An atomically thin sheet of Hf2Zr2S5Te3 (Pm) (3 layers thick) was studied in r2SCAN+D3(BJ), where its cleaving energy equals 0.33 J/m^2.